Simulation summary

When TaNbC (P3m1) (using the TaNbN cell parameters) is calculated with DFT (PBEsol), the resistivity–mean free path product in the basal plane is 21.80 10⁻¹⁶ Ω m² and the bulk resistivity × MFP, c direction is 21.50 10⁻¹⁶ Ω m².
We ran DFT (PBEsol) on PtAg2 (P-3m1) (using the PtCu2 cell parameters) and found that its resistivity–mean free path product in the basal plane is 7.028 10⁻¹⁶ Ω m² and its bulk resistivity × MFP, c direction is 10.53 10⁻¹⁶ Ω m².
We ran PBE+D3 on Cu (Fm-3m) (+2% uniaxial strain along [111]) and found that its resistivity–mean free path product in the basal plane is 6.576 10⁻¹⁶ Ω m², its bulk resistivity × MFP, c direction is 6.636 10⁻¹⁶ Ω m², its strain energy is 2.656 meV per atom and its σ_uniaxial (tensile > 0) is 3.939 GPa.
We ran r2SCAN meta-GGA on AlWCAs (P3m1) and found that its resistivity–mean free path product in the basal plane is 13.99 10⁻¹⁶ Ω m² and its bulk resistivity × MFP, c direction is 4.737 10⁻¹⁶ Ω m².
We ran r2SCAN meta-GGA on NiCuSn (P3m1) and found that its resistivity–mean free path product in the basal plane is 8.202 10⁻¹⁶ Ω m² and its bulk resistivity × MFP, c direction is 8.968 10⁻¹⁶ Ω m².
We ran DFT-LDA on delta-titanium dihydride ((001) biaxial strain, ε = -3%) and found that its resistivity–mean free path product in the basal plane is 14.28 10⁻¹⁶ Ω m², its bulk resistivity × MFP, c direction is 17.32 10⁻¹⁶ Ω m², its strain energy is -1.430 meV per atom and its average in-plane stress (σxx + σyy)/2 (tensile > 0) is -0.975 GPa.
We ran r2SCAN meta-GGA on hcp elemental silver (P63/mmc) ((0001) biaxial strain, ε = +1%) and found that its resistivity–mean free path product in the basal plane is 8.404 10⁻¹⁶ Ω m², its bulk resistivity × MFP, c direction is 8.763 10⁻¹⁶ Ω m² and its average in-plane stress (σxx + σyy)/2 (tensile > 0) is 1.651 GPa.
When TaC2 (P6/mmm) is calculated with DFT (PBEsol), the resistivity–mean free path product in the basal plane is 4.428 10⁻¹⁶ Ω m² and the bulk resistivity × MFP, c direction is 3.990 10⁻¹⁶ Ω m².
When HfZr2N3 (I4/mmm) is calculated with DFT (PBEsol), the resistivity–mean free path product in the basal plane is 6.697 10⁻¹⁶ Ω m², the bulk resistivity × MFP, c direction is 9.601 10⁻¹⁶ Ω m², the Poisson's ratio (Voigt–Reuss–Hill average) is 0.251, the longitudinal wave speed cL in a polycrystal is 7.180 km/s, the speed of sound (shear waves, polycrystal) is 4.143 km/s and the elastic Debye temperature θD is 603.8 K.
When ZrV2C3 (I4/mmm) is calculated with DFT (PBEsol), the resistivity–mean free path product in the basal plane is 8.911 10⁻¹⁶ Ω m², the bulk resistivity × MFP, c direction is 8.289 10⁻¹⁶ Ω m², the Poisson's ratio (Voigt–Reuss–Hill average) is 0.223, the longitudinal wave speed cL in a polycrystal is 9.089 km/s, the speed of sound (shear waves, polycrystal) is 5.430 km/s and the elastic Debye temperature θD is 825.6 K.
We ran r2SCAN meta-GGA on gamma-titanium aluminide (P4/mmm) ((001) plane strained biaxially by +3%, remaining dimensions unchanged) and found that its resistivity–mean free path product in the basal plane is 8.767 10⁻¹⁶ Ω m², its bulk resistivity × MFP, c direction is 11.03 10⁻¹⁶ Ω m², its strain energy is 23.74 meV per atom and its average in-plane stress (σxx + σyy)/2 (tensile > 0) is 7.360 GPa.
When hcp magnesium metal (P63/mmc) ((0001) biaxial strain, ε = +3%) is calculated with DFT (PBEsol), the resistivity–mean free path product in the basal plane is 9.906 10⁻¹⁶ Ω m², the bulk resistivity × MFP, c direction is 9.872 10⁻¹⁶ Ω m² and the average in-plane stress (σxx + σyy)/2 (tensile > 0) is 1.943 GPa.
When cubic niobium monocarbide ((111) biaxial strain, ε = +1.6%) is calculated with AM05, the resistivity–mean free path product in the basal plane is 7.318 10⁻¹⁶ Ω m², the bulk resistivity × MFP, c direction is 6.966 10⁻¹⁶ Ω m², the strain energy is 9.728 meV per atom and the average in-plane stress (σxx + σyy)/2 (tensile > 0) is 8.942 GPa.
When AlB2-type MgB2 (P6/mmm) is calculated with r2SCAN meta-GGA, the resistivity–mean free path product in the basal plane is 8.629 10⁻¹⁶ Ω m² and the bulk resistivity × MFP, c direction is 11.04 10⁻¹⁶ Ω m².
We ran revPBE on α-hafnium (at a pressure of 4 GPa) and found that its resistivity–mean free path product in the basal plane is 15.22 10⁻¹⁶ Ω m² and its bulk resistivity × MFP, c direction is 11.85 10⁻¹⁶ Ω m².
We ran r2SCAN meta-GGA on anti-CdI2-type silver(I) oxide and found that its resistivity–mean free path product in the basal plane is 11.36 10⁻¹⁶ Ω m² and its bulk resistivity × MFP, c direction is 11.44 10⁻¹⁶ Ω m².